1. Zn5In2S8 in I-4m2: r²SCAN crystallographic density Dx 4.16 g/cm3, energy above the convex hull of competing phases 27 meV/atom, crystal binding energy relative to isolated atoms 3.27 eV atom⁻¹
2. RbNbCl6 in C2/c, No. 15: DD-r²SCANH with spin-orbit coupling DD-r2SCANH minimum direct gap minus fundamental gap 0.04 eV
3. Mg2Sn2As3P in C2: r²SCAN splitting between the lowest and next conduction bands at the conduction band minimum 0.67 eV, closest approach in energy of the top valence band to the next lower band around the VBM 0.04 eV, smallest principal effective mass of holes 0.28 m_e, hole effective mass in the heaviest direction 1.29 m_e, magnitude of the exchange splitting of the valence band edge 0.00 eV, vertical energy spacing from the valence band edge to the next band below 0.11 eV
4. V5Ru2Os in I4/mmm, (101) surface: r²SCAN+rVV10 surface energy γ 3.58 J/m2
5. TbMn4Si2(210) in P42/mnm, No. 136: r²SCAN surface energy γ 1.75 J/m2
6. SrSn3Se4 in P4/mmm, No. 123, nonmagnetic calculation: optB86b-vdW formation energy -0.87 eV atom⁻¹
7. Ni6GaAs in P4/mmm, No. 123: r²SCAN crystallographic density Dx 9.31 g/cm3, energy above the convex hull of competing phases 25 meV/atom, crystal binding energy relative to isolated atoms 4.43 eV atom⁻¹, density of states at the Fermi level 0.56 per eV per atom
8. 1T-ZrS2: optB86b-vdW V/N 22.4 Å³/atom
9. Sr4SeS3 in Pm-3m, (210) surface: r²SCAN surface energy γ 0.71 J/m2
10. Ti7W8 in P42/mnm, (110) surface: r²SCAN surface energy γ 2.56 J/m2
11. Ag2GeTeS2 in Imm2: r²SCAN+rVV10 shear modulus μ 12 GPa, Young's modulus (Y) 35 GPa
12. DyCuSn in P63mc, No. 186: r²SCAN crystallographic density Dx 8.96 g/cm3, energy above the convex hull of competing phases -84 meV/atom, density of states at the Fermi level 0.12 per eV per atom